Computed values

Crystal  Space group  System  Method  Remark  Result
NaGeNO  Pca21  -  DFT-PBEsol  doubtful  hole eff. mass (directional harmonic avg.) 2.970 m0
MgZnSi<sub>2</sub>O<sub>6</sub>  #146  -  DFT (LDA)  doubtful  hole eff. mass (directional harmonic avg.) 2.788 m0
Hf3SiO8  Immm  -  DFT-PBEsol  -  hole eff. mass (directional harmonic avg.) 1.741 m0; mixing energy relative to SiO<sub>2</sub> and HfO<sub>2</sub> in the P42/mnm structure 101.4 meV per atom
antimony selenide  #62  freestanding sheet, 1 layer  PBE+D3(BJ)  doubtful  hole eff. mass (directional harmonic avg.) 0.567 m0
Na2Li2TaNb3O12  R3  -  DFT (LDA)  -  hole eff. mass (directional harmonic avg.) 2.429 m0; modulus of rigidity (Hill average) 70.79 GPa; VRH-averaged elastic modulus E 177.8 GPa; elastic stiffness constant C<sub>11</sub> 217.3 GPa; elastic stiffness constant C<sub>12</sub> 60.30 GPa; elastic stiffness constant C<sub>13</sub> 76.55 GPa
Mg<sub>2</sub>GeSiN<sub>4</sub>  #7  -  RPBE+D3  -  hole eff. mass (directional harmonic avg.) 1.711 m0
YLuO<sub>3</sub>  #156  -  DFT-PBEsol  -  hole eff. mass (directional harmonic avg.) 0.866 m0
InGa3P4  Cm  -  WC  -  hole eff. mass (directional harmonic avg.) 0.202 m0
MgCd<sub>2</sub>Te<sub>3</sub>  #8  -  DFT-r2SCAN  -  hole eff. mass (directional harmonic avg.) 0.298 m0
InGa<sub>2</sub>AlO<sub>6</sub>  #146  -  mBJ  doubtful  hole eff. mass (directional harmonic avg.) 1.769 m0
In5AlP6  Pm  -  optB88-vdW  -  hole eff. mass (directional harmonic avg.) 0.161 m0
3R-MoSSe  #160  freestanding sheet, 1 layer  DFT (LDA)  doubtful  hole eff. mass (directional harmonic avg.) 0.676 m0
PbSnCl<sub>4</sub>  #31  -  revTPSS  doubtful  hole eff. mass (directional harmonic avg.) 2.774 m0
trigonal antimony triiodide  -  -  DFT (LDA)  -  hole eff. mass (directional harmonic avg.) 1.649 m0
copper(I) iodide  #129  freestanding sheet, 2 layers  r2SCAN+D3(BJ)  -  hole eff. mass (directional harmonic avg.) 0.632 m0
SnGeSSe<sub>3</sub>  #6  freestanding sheet, 1 layer  rev-vdW-DF2  doubtful: the gap is so narrow that the bands may be inverted  hole eff. mass (directional harmonic avg.) 0.375 m0
WMoS<sub>2</sub>Se<sub>2</sub>  #8  freestanding sheet, 1 layer  PBE+D3(BJ)  -  hole eff. mass (directional harmonic avg.) 0.541 m0
HfSn2Se6  C2/m  sheet, 1 layer  DFT-PBE  -  hole eff. mass (directional harmonic avg.) 0.282 m0
HfZrGe<sub>2</sub>O<sub>8</sub>  #82  -  DFT-PBEsol  doubtful  hole eff. mass (directional harmonic avg.) 1.394 m0
Na<sub>3</sub>AsS<sub>2</sub>Se<sub>2</sub>  #4  -  DFT-PBEsol  -  hole eff. mass (directional harmonic avg.) 0.820 m0
Na<sub>6</sub>BiSbO<sub>8</sub>  #3  -  DFT-PBE  doubtful  hole eff. mass (directional harmonic avg.) 4.416 m0
3R-molybdenum disulfide  #160  freestanding sheet, 3 layers  DFT-PBEsol  -  hole eff. mass (directional harmonic avg.) 0.756 m0
Ge2BiSbTe5  Cm  -  DFT-r2SCAN  doubtful: the gap is so narrow that the bands may be inverted  hole eff. mass (directional harmonic avg.) 0.087 m0
KRbHfCl<sub>6</sub>  #216  -  DFT-PBE  doubtful  hole eff. mass (directional harmonic avg.) 1.820 m0
BiSbSTe<sub>2</sub>  #160  freestanding sheet, 1 layer  PBE+D3  -  hole eff. mass (directional harmonic avg.) 0.267 m0
Cs<sub>2</sub>SrPbF<sub>6</sub>  #225  -  DFT-PBE  -  hole eff. mass (directional harmonic avg.) 1.199 m0; modulus of rigidity (Hill average) 17.30 GPa; VRH-averaged elastic modulus E 45.17 GPa; ω<sub>max</sub>(Γ) of the simulation cell 412.8 cm-1; VRH Poisson's ratio 0.306; polycrystalline longitudinal sound velocity 3.565 km s⁻¹
LaY3Zr4O14  R-3m  -  LAK  doubtful  hole eff. mass (directional harmonic avg.) 0.940 m0
BiSbTe<sub>3</sub>  #160  freestanding sheet, 1 layer  PBE+D3  -  hole eff. mass (directional harmonic avg.) 0.343 m0
ScAlO3  Cm  -  DFT-r2SCAN  doubtful  hole eff. mass (directional harmonic avg.) 2.801 m0
Al<sub>4</sub>SbAs<sub>3</sub>  #215  -  DFT-r2SCAN  -  hole eff. mass (directional harmonic avg.) 0.238 m0; modulus of rigidity (Hill average) 41.21 GPa; VRH-averaged elastic modulus E 103.3 GPa; ω<sub>max</sub>(Γ) of the simulation cell 393.4 cm-1; mixing energy relative to AlAs and AlSb in the F-43m structure 32.54 meV per atom
LaLuTaNbO<sub>8</sub>  #3  -  TPSS  -  hole eff. mass (directional harmonic avg.) 1.910 m0
rhombohedral PbScAlSnO6  #146  -  DFT-r2SCAN  -  hole eff. mass (directional harmonic avg.) 1.879 m0; mixing energy relative to PbAl<sub>2</sub>SnO<sub>6</sub> and PbSc<sub>2</sub>SnO<sub>6</sub> in the R3 structure -11.69 meV per atom